Simulation summary

When a (21-31)-oriented surface of HfZr2 (space group P-6m2) is calculated with DFT-r2SCAN, the surface energy is 1.99 J/m².

When a (1 1 0)-oriented surface of ThRu (space group Pm-3m) is calculated with DFT-PBE, the surface energy is 0.98 J/m².

When a (1 1 0)-oriented surface of CaRu2B2 (space group Fddd) is calculated with DFT-r2SCAN, the surface energy is 1.77 J/m².

When the (11-21) surface of NaBaHTe (space group P-6m2) is calculated with r2SCAN+rVV10, the surface energy is 0.48 J/m².

We ran DFT-PBE on a (1 1 0)-oriented surface of Th2Al (space group I4/mcm) and found that its surface energy is 1.29 J/m².

We ran DFT-r2SCAN on the (010) surface of Ba2Pt2Ag (space group Cmce) and found that its surface energy is 0.58 J/m².

We ran DFT-r2SCAN on a (0 6 1)-oriented surface of LaCoSi2 (space group Cmcm) and found that its surface energy is 1.39 J/m².

We ran DFT-r2SCAN on a (1 0 0)-oriented surface of pyrite CuS2 and found that its surface energy is 0.28 J/m².